{"formula": "m-hafnium dioxide", "case": "S atom occupying an O lattice site complexed with an In atom occupying a Hf lattice site (S_O–In_Hf), charge +3, on the O site with 4 Hf at 2.14 to 2.25 Å, atom: In with 6 O at 2.04 to 2.46 Å and 1 S at 2.59 Å, part of the defect", "xc": "r²SCAN", "ground-state q_Bader(In) [e]": 1.90}
{"formula": "CuAu-I ordered In0.5Ga0.5As", "case": "In vacancy complexed with a S atom occupying an As lattice site (V_In–S_As), In and Ga in alternate (001) planes (the real alloy is mostly random), charge -2, atom: In with 1 S at 2.58 Å and 3 As at 2.63 to 2.64 Å, 2.6 Å from the defect", "xc": "r²SCAN", "ground-state q_Bader(In) [e]": 0.81, "Bader charge difference Δq of In (defective minus pristine crystal) [e]": 0.10}
{"formula": "Mo", "sg": "Im-3m", "case": "cleavage through a sheet of In on Mo sites in the (100) plane, 2.52 In per nm² or 1 per 4 primitive cells of the plane, neutral cell, cut between atomic planes 1.58 Å apart, with In on the relaxed surface after cleaving", "xc": "r²SCAN", "remark": "r2SCAN probably overstates the clean faces' magnetism", "net Bader charge of indium [e]": -0.12, "nearest In–Mo separation [Å]": 2.959, "height of indium relative to the outermost substrate atom [Å]": 0.55}
{"formula": "an extra In atom in amorphous La2O3", "case": "charge +1, mean over cells' lowest sites", "xc": "r²SCAN", "remark": "a learned potential made the glass", "In Bader charge [e]": 0.66, "total spin moment M_tot [μB]": 0.0}